When MgNd2N2Se [P6_3/mmc, No. 194] is calculated with r2SCAN, the shear modulus is 22.4 GPa and the Young's modulus is 62.5 GPa.
We ran r2SCAN on In2VNbC [R3m, No. 160] and found that its density is 7.71 g/cm³, its energy above competing phases is 29 meV/atom, its cohesive energy is 5.06 eV/atom and its states at Fermi level is 0.46 per eV per atom.
When vacancy-ordered double perovskite cesium hafnium bromide [Fm-3m, No. 225] is calculated with r2SCAN+rVV10, the density is 4.92 g/cm³, the energy above competing phases is -103 meV/atom and the cohesive energy is 3.83 eV/atom.
We ran r2SCAN+rVV10 on the (211) surface of Pt3O4 [Pm-3n] and found that its surface energy is 1.88 J/m².
When Hf2ReAl [Fm-3m] is calculated with r2SCAN+rVV10, the net magnetic moment is 0.00 μB per atom.
We ran r2SCAN on BiRhPu [F-43m, No. 216] and found that its computed band gap is 0.00 eV.
We ran r2SCAN on Pd2RbP2 [I4/mmm, No. 139] and found that its formation energy is -0.51 eV per atom.
When rock-salt ScC [Fm-3m] is calculated with r2SCAN+rVV10, the computed band gap is 0.00 eV. As measured, ScC (Fm-3m) has a band gap of 0 eV (a metal, no gap).
When diamond (C), doped with 10^19.65 cm⁻³ B, grown at 1700 °C is calculated with VASP (PBEsol), the log10 of the holes per cm³ is 18.68 and the supersaturation is -0.613 eV.
We ran r2SCAN on interstitial H in GaNiY3 [C2/m, No. 12] and found that its binding energy of one added H atom is 1.11 eV, its volume that one added H atom takes up is 1.4 Å³ and its change of the cell's net moment with one H atom added is -0.93 μB.
We ran r2SCAN+rVV10 on the (110) surface of orthorhombic osmium diboride [Pmmn, No. 59] and found that its surface energy is 2.46 J/m².
We ran r2SCAN on Y2TlF7 [Pmmn, No. 59] and found that its formation energy is -3.95 eV per atom.